Simulation summary

* rock-salt CaTe(110) (Fm-3m), 4.5 Å film: GGA-PBEsol mean nearest-neighbour (NN) spacing 2.991 Å, film thickness t from the outermost nuclear positions 2.571 Å, closest atom–atom distance 2.991 Å
* monoclinic ordered MoS0.75Te1.25 (Pm), two-dimensional crystal, 2 layers: PBE+D3(BJ) mean nearest-neighbour (NN) spacing 2.560 Å, geometric thickness (center to center of the outermost atoms) 23.98 Å, mean interlayer distance 13.44 Å
* LaAu2Si2 (I4/mmm), (100) surface, 4.4 Å film: GGA-PBE mean nearest-neighbour (NN) spacing 2.652 Å, film thickness t from the outermost nuclear positions 2.345 Å, closest atom–atom distance 2.530 Å
* PtCo2Si6 (Immm), (001) surface, 22.8 Å film: GGA-PBEsol mean nearest-neighbour (NN) spacing 2.309 Å, film thickness t from the outermost nuclear positions 20.97 Å, closest atom–atom distance 2.242 Å
* trigonal Ag2LiCl2Br(11-20) (P3m1), 3.8 Å film: GGA-PBEsol mean nearest-neighbour (NN) spacing 2.393 Å, film thickness t from the outermost nuclear positions 3.400 Å, closest atom–atom distance 2.244 Å
* RhGe, (100) thin film, about 9 Å thick, with Si for the outermost Ge: GGA-PBE mean nearest-neighbour (NN) spacing 2.415 Å, geometric thickness (center to center of the outermost atoms) 7.227 Å, substituent–host nearest-neighbor distance in the film 2.349 Å
* TaVN2 (P-6m2), (11-20) surface, 4.3 Å film: GGA-PBE mean nearest-neighbour (NN) spacing 2.014 Å, film thickness t from the outermost nuclear positions 2.820 Å, closest atom–atom distance 1.939 Å
* orthorhombic Hf2ZrTiO8(010) (Cmm2), 10.2 Å film: GGA-PBE mean nearest-neighbour (NN) spacing 1.995 Å, film thickness t from the outermost nuclear positions 9.397 Å, closest atom–atom distance 1.799 Å
* orthorhombic MgCuO2(100) (Pmn21), 9.9 Å film: GGA-PBEsol mean nearest-neighbour (NN) spacing 1.905 Å, film thickness t from the outermost nuclear positions 8.342 Å, closest atom–atom distance 1.825 Å
* CrB-type ZrSi(001), 17.0 Å film: GGA-PBE mean nearest-neighbour (NN) spacing 2.584 Å, film thickness t from the outermost nuclear positions 15.23 Å, closest atom–atom distance 2.432 Å
* monoclinic NbMoAs2(010) (P21/m), 6.9 Å film: GGA-PBE mean nearest-neighbour (NN) spacing 2.499 Å, film thickness t from the outermost nuclear positions 5.380 Å, closest atom–atom distance 2.439 Å
* CdInAlO4 (R3m), (11-20) surface, 5.0 Å film: GGA-PBEsol mean nearest-neighbour (NN) spacing 1.939 Å, film thickness t from the outermost nuclear positions 3.870 Å, closest atom–atom distance 1.767 Å
* monoclinic Ta2Nb2CN3(010) (C2/m), 4.5 Å film: GGA-PBEsol mean nearest-neighbour (NN) spacing 2.024 Å, film thickness t from the outermost nuclear positions 2.947 Å, closest atom–atom distance 1.980 Å
* trigonal ordered GaSe0.5S0.5 (P-3m1), two-dimensional crystal, 4 layers: PBE+D3(BJ) mean nearest-neighbour (NN) spacing 2.409 Å, geometric thickness (center to center of the outermost atoms) 28.30 Å, mean interlayer distance 7.888 Å
* CuBiOTe (P4/nmm), (100) surface, 4.0 Å film: GGA-PBEsol mean nearest-neighbour (NN) spacing 2.263 Å, film thickness t from the outermost nuclear positions 2.445 Å, closest atom–atom distance 2.107 Å
* trigonal BeCl2 (P-3m1), two-dimensional crystal, 1 layer: r2SCAN+D3(BJ) mean nearest-neighbour (NN) spacing 2.254 Å, geometric thickness (center to center of the outermost atoms) 2.510 Å, unit-cell edge length a 3.242 Å
* hexagonal Li2AgP(0001) (P63/mmc), 7.6 Å film: GGA-PBEsol mean nearest-neighbour (NN) spacing 2.497 Å, film thickness t from the outermost nuclear positions 6.116 Å, closest atom–atom distance 2.480 Å
* Ca2CuO2Br2 (I4/mmm), sheet, 3 layers: PBE+D3(BJ) mean nearest-neighbour (NN) spacing 2.384 Å, geometric thickness (center to center of the outermost atoms) 23.06 Å
* Hf4N3 (I4/mmm), (100) surface, 9.0 Å film: GGA-PBEsol mean nearest-neighbour (NN) spacing 2.181 Å, film thickness t from the outermost nuclear positions 6.910 Å, closest atom–atom distance 2.128 Å
* NiAs-type CrSb(11-20), 3.9 Å film: GGA-PBEsol mean nearest-neighbour (NN) spacing 2.664 Å, film thickness t from the outermost nuclear positions 2.915 Å, closest atom–atom distance 2.664 Å
* hexagonal close-packed Rh(0001), 6.5 Å film: GGA-PBEsol mean nearest-neighbour (NN) spacing 2.652 Å, film thickness t from the outermost nuclear positions 4.295 Å, closest atom–atom distance 2.652 Å
* cubic Fe3Ge(111) (Pm-3m), 4.1 Å film: GGA-PBEsol mean nearest-neighbour (NN) spacing 2.449 Å, film thickness t from the outermost nuclear positions 2.531 Å, closest atom–atom distance 2.411 Å
* cubic EuB6(110) (Pm-3m), 8.8 Å film: GGA-PBEsol mean nearest-neighbour (NN) spacing 1.847 Å, film thickness t from the outermost nuclear positions 7.569 Å, closest atom–atom distance 1.634 Å
* La3Mg, (111) thin film, about 9 Å thick, with Pt for the outermost La: GGA-PBEsol mean nearest-neighbour (NN) spacing 2.766 Å, geometric thickness (center to center of the outermost atoms) 5.338 Å, substituent–host nearest-neighbor distance in the film 2.522 Å